DFT results

antiperovskite Ca3PbO (space group Pm-3m), +1% uniaxial strain along [110] / r²SCAN / theoretical density: 4.977 g/cc / mean NN distance: 2.625 Å / shortest O–X distance (X in the first shell): 2.418 Å / maximum first-shell bond length around oxygen: 2.434 Å / average Poisson strain: -0.154 %
Zn2Hg3MgTe6 (space group P3m1) / PBEsol / theoretical density: 6.543 g/cc / mean NN distance: 2.732 Å / unit-cell edge length a: 4.484 Å / c: 22.19 Å / mean distance d_avg of the 4 nearest atoms from the Hg site: 2.796 Å
CsGeI2Br (space group Pmm2) / PBE / theoretical density: 4.405 g/cc / mean NN distance: 3.136 Å
seifertite (silicon dioxide), P = 8 GPa / PBE / theoretical density: 4.279 g/cc / mean NN distance: 1.774 Å / minimum nearest-neighbour distance for Si: 1.774 Å; vs measured: SiO2 (seifertite, Pbcn) at ambient pressure: density 4.3 g/cm³
CoRh (space group Pm-3m) / PBEsol / theoretical density: 10.77 g/cc / mean NN distance: 2.530 Å / unit-cell edge length a: 2.922 Å / minimum nearest-neighbour distance for Rh: 2.530 Å
Pb5Ge7 (space group P3) / PBE / theoretical density: 6.806 g/cc / mean NN distance: 2.649 Å / unit-cell edge length a: 7.656 Å / c: 7.423 Å / mean distance d_avg of the 4 nearest atoms from the Pb site: 2.837 Å
Sn2Pd2Cu3Ag (space group R3m) / PBEsol / theoretical density: 10.19 g/cc / mean NN distance: 2.613 Å / unit-cell edge length a: 4.410 Å / c: 21.73 Å / mean distance d_avg of the 14 nearest atoms from the Pd site: 2.901 Å
NbMoSi4 (space group Amm2) / PBEsol / theoretical density: 5.937 g/cc / mean NN distance: 2.589 Å / unit-cell edge length a: 4.027 Å / b lattice parameter: 3.280 Å / c: 12.76 Å / mean distance d_avg of the 10 nearest atoms from the Mo site: 2.615 Å
Pt2NiRu (space group P4/mmm) / PBE / theoretical density: 15.96 g/cc / mean NN distance: 2.645 Å / unit-cell edge length a: 3.277 Å / c: 5.328 Å / mean distance d_avg of the 14 nearest atoms from the Pt site: 2.844 Å
wurtzite beryllium sulphide (space group P63mc) / PBEsol / theoretical density: 2.408 g/cc / mean NN distance: 2.093 Å / unit-cell edge length a: 3.411 Å / c: 5.623 Å / minimum nearest-neighbour distance for Be: 2.093 Å; vs measured: BeS (ZnS type, F-43m): density 2.36 g/cm³
Mg2GeCuO4 (space group R3m) / PBE / theoretical density: 4.891 g/cc / mean NN distance: 2.138 Å / unit-cell edge length a: 3.096 Å / c: 30.52 Å / mean distance d_avg of the 6 nearest atoms from the Cu site: 2.239 Å
CaFe2ZrO6 (space group R32) / PBEsol / theoretical density: 5.506 g/cc / mean NN distance: 1.965 Å / unit-cell edge length a: 5.329 Å / c: 12.47 Å / mean distance d_avg of the 6 nearest atoms from the Fe site: 1.930 Å